hybrid DFT (HSE06) run on trilead tetraoxide (space group P4_2/mbc, #135), Ca incorporated on the Pb sublattice (3-fold site), 1 in 12 (remark: doubtful: it includes the strain energy of another functional's geometry) finished: substitution energy = -2.5 eV
r2SCAN+SOC run on ScPdGa4 (space group P21/m), Pb substituting for Ga (10-fold site), 1 in 16 (remark: doubtful: it includes the strain energy of another functional's geometry) finished: substitution energy = 0.9 eV
hybrid DFT (HSE06) run on TaAs (space group I41md), Pb substituting for Ta, 1 in 18 (remark: doubtful: it includes the strain energy of another functional's geometry) finished: substitution energy = 5.3 eV
r2SCAN+rVV10 run on TiWCo4 (space group P-6m2, #187), Hf incorporated on the Ti sublattice, 1 in 6 (remark: doubtful: it includes the strain energy of another functional's geometry) finished: substitution energy = 0.0 eV
hybrid DFT (HSE06) run on Cu7Si (space group Fm-3m, #225), Ga incorporated on the Si sublattice, 1 in 4 finished: substitution energy = -0.3 eV
AM05 run on HfAgGe2 (space group P4/nmm, #129), Al incorporated on the Ge sublattice (next to 4 Ge and 4 Hf), 1 in 16 (remark: doubtful: it includes the strain energy of another functional's geometry) finished: substitution energy = 0.2 eV
BLYP run on Pb7S2Se3Te2 (space group P-1), Cl substituting for Se (site 1 of 2), 1 in 6 (remark: doubtful: it includes the strain energy of another functional's geometry) finished: substitution energy = -0.3 eV
r2SCAN+rVV10 run on Rb2CrH5 (space group P4/mmm), Ni substituting for Cr, 1 in 4 (remark: not the ground state) finished: substitution energy = 0.0 eV